{"compound": "the aqueous equilibrium [Cd(C2H8N2)(H2O)4]²⁺ + C2H8N2 ⇌ [Cd(C2H8N2)2(H2O)2]²⁺ + 2 H2O", "system": "ligand, in any protonation state: ethylenediamine", "method": "LC-ωPBE-D3(BJ)/SMD//B3LYP-D4 with no outer waters", "remark": "the same calculation in ωB97M-V/SMD missed its lab check; the method's mean absolute error on like measurements is 10.4 log units", "common logarithm of the equilibrium binding constant at 25 °C": 11.6}
{"compound": "complex formation step Cu(C₅H₇O₂)(H₂O) + C₅H₇O₂⁻ ⇄ Cu(C₅H₇O₂)₂⁻ + H₂O in aqueous medium", "system": "ligand, in any protonation state: acetylacetonate", "method": "LC-ωPBE-D3(BJ)/SMD//B3LYP-D4 with no outer waters", "remark": "the same calculation in ωB97M-V/SMD missed its lab check; the method's mean absolute error on like measurements is 10.4 log units", "common logarithm of the equilibrium binding constant at 25 °C": 7.0}
{"compound": "solution-phase equilibrium C₃H₂O₄²⁻ + [Ce(C₃H₃O₄)(OH)(H₂O)₆]²⁺ ⇌ [Ce(C₃H₂O₄)₂(H₂O)₄]⁰ + 3 H₂O (solvent: water)", "system": "ligand, in any protonation state: malonate", "method": "r2SCAN-D4/SMD//B3LYP-D4 with no outer waters", "remark": "the same calculation in ωB97M-V/SMD missed its lab check; the method's mean absolute error on like measurements is 10.1 log units", "common logarithm of the equilibrium binding constant at 25 °C": 22.2}
{"compound": "aqueous-phase process [La(C₃H₂O₄)(H₂O)₈]⁺ + C₃H₂O₄²⁻ → [La(C₃H₂O₄)₂(H₂O)₇]⁻ + H₂O", "system": "ligand, in any protonation state: malonate", "method": "r2SCAN-D4/SMD//B3LYP-D4 with no outer waters", "remark": "the same calculation in ωB97M-V/SMD missed its lab check; the method's mean absolute error on like measurements is 10.1 log units", "common logarithm of the equilibrium binding constant at 25 °C": 9.1}
{"compound": "formation of [Bi(C₆H₄O₂)₂]⁻ from [Bi(C₆H₄O₂)(H₂O)₃]⁺ and C₆H₄O₂²⁻ in aqueous solution with release of 3 H₂O", "system": "ligand, in any protonation state: catecholate", "method": "ωB97M-V/SMD//B3LYP-D4 with no outer waters", "remark": "this method missed its lab check; the method's mean absolute error on like measurements is 9.3 log units", "common logarithm of the equilibrium binding constant at 25 °C": 31.5, "standard reaction free energy ΔG° at 25 °C [kJ mol⁻¹]": -180.0}
{"compound": "[Cu(C₅H₇O₂)(H₂O)₄]⁺(aq) + C₅H₇O₂⁻(aq) ⇌ [Cu(C₅H₇O₂)₂(H₂O)](aq) + 3 H₂O", "system": "ligand, in any protonation state: acetylacetonate", "method": "ωB97M-V/SMD//B3LYP-D4 with 12 explicit outer waters", "remark": "this method missed its lab check; the method's mean absolute error on like measurements is 2.5 log units", "common logarithm of the equilibrium binding constant at 25 °C": 9.4, "standard reaction free energy ΔG° at 25 °C [kJ mol⁻¹]": -53.7}
{"compound": "the aqueous equilibrium [Au(C3H4N2)(H2O)]⁺ + C3H4N2 ⇌ [Au(C3H4N2)2]⁺ + H2O", "system": "ligand, in any protonation state: imidazole", "method": "r2SCAN-D4/SMD//B3LYP-D4 with no outer waters", "remark": "the same calculation in ωB97M-V/SMD missed its lab check; the method's mean absolute error on like measurements is 10.1 log units", "common logarithm of the equilibrium binding constant at 25 °C": 11.8}
{"compound": "[Ce(H₂O)₈]³⁺(aq) + C₄H₅NO₄²⁻(aq) ⇌ [Ce(C₄H₅NO₄)(H₂O)₆]⁺(aq) + 2 H₂O", "system": "ligand, in any protonation state: L-aspartate", "method": "ωB97M-V/C-PCM//B3LYP-D4 with no outer waters", "remark": "the same calculation in ωB97M-V/SMD missed its lab check", "common logarithm of the equilibrium binding constant at 25 °C": 32.0}
{"compound": "[Ir(H₂O)₆]³⁺(aq) + SO₄²⁻(aq) ⇌ [Ir(SO₄)(H₂O)₅]⁺(aq) + H₂O", "system": "ligand, in any protonation state: sulfate", "method": "r2SCAN-D4/SMD//B3LYP-D4 with 12 explicit outer waters", "remark": "the same calculation in ωB97M-V/SMD missed its lab check; the method's mean absolute error on like measurements is 2.9 log units", "common logarithm of the equilibrium binding constant at 25 °C": 5.7}
{"compound": "[Zn(C₅H₇O₂)(H₂O)₄]⁺(aq) + C₅H₇O₂⁻(aq) ⇌ [Zn(C₅H₇O₂)₂(H₂O)₂](aq) + 2 H₂O", "system": "ligand, in any protonation state: acetylacetonate", "method": "r2SCAN-D4/SMD//B3LYP-D4 with no outer waters", "remark": "the same calculation in ωB97M-V/SMD missed its lab check; the method's mean absolute error on like measurements is 10.1 log units", "common logarithm of the equilibrium binding constant at 25 °C": 11.1}
{"compound": "reaction of [Rh(H₂O)₆]³⁺ with CH₂N₅⁻ in water to give [Rh(CH₃N₅)(OH)(H₂O)₄]²⁺ and H₂O", "system": "ligand, in any protonation state: 5-aminotetrazolate", "method": "ωB97M-V/C-PCM//B3LYP-D4 with no outer waters", "remark": "the same calculation in ωB97M-V/SMD missed its lab check", "common logarithm of the equilibrium binding constant at 25 °C": 32.3}
{"compound": "[Al(C₂H₄NO₂)₂(H₂O)₂]⁺(aq) + C₂H₄NO₂⁻(aq) ⇌ [Al(C₂H₄NO₂)₃](aq) + 2 H₂O", "system": "ligand, in any protonation state: glycinate", "method": "LC-ωPBE-D3(BJ)/SMD//B3LYP-D4 with no outer waters", "remark": "the same calculation in ωB97M-V/SMD missed its lab check; the method's mean absolute error on like measurements is 10.4 log units", "common logarithm of the equilibrium binding constant at 25 °C": 16.8}
{"compound": "the aqueous equilibrium [Rh(H2O)6]³⁺ + C2O4²⁻ ⇌ [Rh(C2O4)(H2O)4]⁺ + 2 H2O", "system": "ligand, in any protonation state: oxalate", "method": "LC-ωPBE-D3(BJ)/SMD//B3LYP-D4 with no outer waters", "remark": "the same calculation in ωB97M-V/SMD missed its lab check; the method's mean absolute error on like measurements is 10.4 log units", "common logarithm of the equilibrium binding constant at 25 °C": 28.2}
{"compound": "reaction of [Ir(H₂O)₆]³⁺ with C₃H₃N₂⁻ in water to give [Ir(C₃H₄N₂)(OH)(H₂O)₄]²⁺ and H₂O", "system": "ligand, in any protonation state: pyrazole", "method": "DLPNO-CCSD(T)/CBS//B3LYP-D4 plus ωB97M-V/SMD solvation with no outer waters", "remark": "the same calculation in ωB97M-V/SMD missed its lab check; the method's mean absolute error on like measurements is 9.5 log units", "common logarithm of the equilibrium binding constant at 25 °C": 35.3}
{"compound": "[HfCl₃(H₂O)₄]⁺(aq) + Cl⁻(aq) ⇌ [HfCl₄(H₂O)₂](aq) + 2 H₂O", "method": "ωB97M-V/SMD//B3LYP-D4 with no outer waters", "remark": "this method missed its lab check; the method's mean absolute error on like measurements is 9.3 log units", "common logarithm of the equilibrium binding constant at 25 °C": 8.8, "standard reaction free energy ΔG° at 25 °C [kJ mol⁻¹]": -50.2}
{"compound": "aqueous equilibrium [Cu(C6H5N3)(H2O)2]⁺ + C6H5N3 ⇌ [Cu(C6H5N3)2(H2O)2]⁺", "system": "ligand, in any protonation state: benzotriazole", "method": "ωB97M-V/SMD//B3LYP-D4 with 12 explicit outer waters", "remark": "this method missed its lab check; the method's mean absolute error on like measurements is 2.5 log units", "common logarithm of the equilibrium binding constant at 25 °C": 3.1, "standard reaction free energy ΔG° at 25 °C [kJ mol⁻¹]": -17.5}
{"compound": "ligand-exchange equilibrium [Pt(C₂H₈N₂)(H₂O)₂]²⁺ + C₂H₈N₂ ⇌ [Pt(C₂H₈N₂)₂]²⁺ + 2 H₂O in water", "system": "ligand, in any protonation state: ethylenediamine", "method": "ωB97M-V/C-PCM//B3LYP-D4 with no outer waters", "remark": "the same calculation in ωB97M-V/SMD missed its lab check", "common logarithm of the equilibrium binding constant at 25 °C": 32.8}
{"compound": "the aqueous equilibrium [Cr(C3H4N2)(H2O)5]³⁺ + C3H4N2 ⇌ [Cr(C3H4N2)2(H2O)4]³⁺ + H2O", "system": "ligand, in any protonation state: imidazole", "method": "ωB97M-V/SMD//B3LYP-D4 with no outer waters", "remark": "this method missed its lab check; the method's mean absolute error on like measurements is 9.3 log units", "common logarithm of the equilibrium binding constant at 25 °C": 6.9, "standard reaction free energy ΔG° at 25 °C [kJ mol⁻¹]": -39.2}
{"compound": "displacement of 2 H₂O from aqueous [Rh(H₂O)₆]³⁺ by one C₂H₈N₂ to form [Rh(C₂H₈N₂)(H₂O)₄]³⁺", "system": "ligand, in any protonation state: ethylenediamine", "method": "LC-ωPBE-D3(BJ)/SMD//B3LYP-D4 with no outer waters", "remark": "the same calculation in ωB97M-V/SMD missed its lab check; the method's mean absolute error on like measurements is 10.4 log units", "common logarithm of the equilibrium binding constant at 25 °C": 35.6}
{"compound": "[Ce(H₂O)₈]³⁺(aq) + C₉H₆NO⁻(aq) ⇌ [Ce(C₉H₆NO)(H₂O)₆]²⁺(aq) + 2 H₂O", "system": "ligand, in any protonation state: 8-hydroxyquinolinate", "method": "PBE0-D3(BJ)/SMD//B3LYP-D4 with 12 explicit outer waters", "remark": "the same calculation in ωB97M-V/SMD missed its lab check; the method's mean absolute error on like measurements is 3.3 log units", "common logarithm of the equilibrium binding constant at 25 °C": 9.5}
{"compound": "displacement of H₂O from [Ru(C₃H₄N₂)₂(H₂O)₄]³⁺ by C₃H₄N₂ to form [Ru(C₃H₄N₂)₃(H₂O)₃]³⁺ in aqueous solution", "system": "ligand, in any protonation state: imidazole", "method": "LC-ωPBE-D3(BJ)/SMD//B3LYP-D4 with no outer waters", "remark": "the same calculation in ωB97M-V/SMD missed its lab check; the method's mean absolute error on like measurements is 10.4 log units", "common logarithm of the equilibrium binding constant at 25 °C": 11.4}
{"compound": "[Ti(H₂O)₆]³⁺(aq) + C₃H₂O₄²⁻(aq) ⇌ [Ti(C₃H₂O₄)(H₂O)₄]⁺(aq) + 2 H₂O", "system": "ligand, in any protonation state: malonate", "method": "PBE0-D3(BJ)/SMD//B3LYP-D4 with no outer waters", "remark": "the same calculation in ωB97M-V/SMD missed its lab check; the method's mean absolute error on like measurements is 10.0 log units", "common logarithm of the equilibrium binding constant at 25 °C": 25.7}
{"compound": "the aqueous equilibrium [HfF4(H2O)4] + F⁻ ⇌ [HfF5(H2O)2]⁻ + 2 H2O", "method": "LC-ωPBE-D3(BJ)/SMD//B3LYP-D4 with no outer waters", "remark": "the same calculation in ωB97M-V/SMD missed its lab check; the method's mean absolute error on like measurements is 10.4 log units", "common logarithm of the equilibrium binding constant at 25 °C": 20.7}
{"compound": "ligand-exchange equilibrium [Sn(C₂H₈NO)(OH)(H₂O)₃]²⁺ + C₂H₇NO ⇌ [Sn(C₂H₈NO)₂(OH)₂]²⁺ + 2 H₂O in water", "system": "ligand, in any protonation state: ethanolamine", "method": "r2SCAN-D4/SMD//B3LYP-D4 with no outer waters", "remark": "the same calculation in ωB97M-V/SMD missed its lab check; the method's mean absolute error on like measurements is 10.1 log units", "common logarithm of the equilibrium binding constant at 25 °C": 7.7}
{"compound": "the aqueous equilibrium [Co(H2O)6]²⁺ + C7H5N2⁻ ⇌ [Co(C7H6N2)(OH)(H2O)3]⁺ + 2 H2O", "system": "ligand, in any protonation state: benzimidazole", "method": "ωB97M-V/SMD//B3LYP-D4 with 12 explicit outer waters", "remark": "this method missed its lab check; the method's mean absolute error on like measurements is 2.5 log units", "common logarithm of the equilibrium binding constant at 25 °C": 7.3, "standard reaction free energy ΔG° at 25 °C [kJ mol⁻¹]": -41.4}
{"compound": "ligand-exchange equilibrium [Sn(NH₂OH)(H₂O)₄]²⁺ + NH₂OH ⇌ [Sn(NH₂OH)₂(H₂O)₂]²⁺ + 2 H₂O in water", "system": "ligand, in any protonation state: hydroxylamine", "method": "ωB97M-V/SMD//B3LYP-D4 with 12 explicit outer waters", "remark": "this method missed its lab check; the method's mean absolute error on like measurements is 2.5 log units", "common logarithm of the equilibrium binding constant at 25 °C": 4.8, "standard reaction free energy ΔG° at 25 °C [kJ mol⁻¹]": -27.1}
{"compound": "ligand-exchange equilibrium [Zn(H₂O)₆]²⁺ + C₆H₁₅NO₃ ⇌ [Zn(C₆H₁₅NO₃)(H₂O)₂]²⁺ + 4 H₂O in water", "system": "ligand, in any protonation state: triethanolamine", "method": "ωB97M-V/C-PCM//B3LYP-D4 with no outer waters", "remark": "the same calculation in ωB97M-V/SMD missed its lab check", "common logarithm of the equilibrium binding constant at 25 °C": 9.0}
{"compound": "reaction [Ru(C₂H₃O₂)(H₂O)₅]⁺ + C₂H₃O₂⁻ ⇌ [Ru(C₂H₃O₂)₂(H₂O)₄] + H₂O in water", "system": "ligand, in any protonation state: acetate", "method": "DLPNO-CCSD(T)/CBS//B3LYP-D4 plus ωB97M-V/SMD solvation with no outer waters", "remark": "the same calculation in ωB97M-V/SMD missed its lab check; the method's mean absolute error on like measurements is 9.5 log units", "common logarithm of the equilibrium binding constant at 25 °C": 8.4}
{"compound": "the aqueous equilibrium [Mn(C3H4N2)(H2O)5]²⁺ + C3H4N2 ⇌ [Mn(C3H4N2)2(H2O)4]²⁺ + H2O", "system": "ligand, in any protonation state: imidazole", "method": "r2SCAN-D4/SMD//B3LYP-D4 with no outer waters", "remark": "the same calculation in ωB97M-V/SMD missed its lab check; the method's mean absolute error on like measurements is 10.1 log units", "common logarithm of the equilibrium binding constant at 25 °C": 1.9}
{"compound": "the aqueous equilibrium [Ce(C2H3O2)2(H2O)6]⁺ + C2H3O2⁻ ⇌ [Ce(C2H3O2)3(H2O)4] + 2 H2O", "system": "ligand, in any protonation state: acetate", "method": "LC-ωPBE-D3(BJ)/SMD//B3LYP-D4 with no outer waters", "remark": "the same calculation in ωB97M-V/SMD missed its lab check; the method's mean absolute error on like measurements is 10.4 log units", "common logarithm of the equilibrium binding constant at 25 °C": 5.4}
{"compound": "the aqueous equilibrium [Mn(C2H7NO)(H2O)4]²⁺ + C2H7NO ⇌ [Mn(C2H7NO)2(H2O)2]²⁺ + 2 H2O", "system": "ligand, in any protonation state: ethanolamine", "method": "PBE0-D3(BJ)/SMD//B3LYP-D4 with 12 explicit outer waters", "remark": "the same calculation in ωB97M-V/SMD missed its lab check; the method's mean absolute error on like measurements is 3.3 log units; a structure keeps a stray imaginary mode", "common logarithm of the equilibrium binding constant at 25 °C": 3.5}
{"compound": "[Y(H₂O)₈]³⁺(aq) + C₂H₆O₇P₂²⁻(aq) ⇌ [Y(C₂H₆O₇P₂)(H₂O)₇]⁺(aq) + H₂O", "system": "ligand, in any protonation state: 1-hydroxyethane-1,1-diphosphonate", "method": "LC-ωPBE-D3(BJ)/SMD//B3LYP-D4 with no outer waters", "remark": "the same calculation in ωB97M-V/SMD missed its lab check; the method's mean absolute error on like measurements is 10.4 log units", "common logarithm of the equilibrium binding constant at 25 °C": 14.9}